| Formula | Symmetry | Method | Cohesive energy with SOC [eV per atom] |
|---|---|---|---|
| Ir2 Mn1 Na2 S6 | C2/m | DFT (r2SCAN) | 4.09 |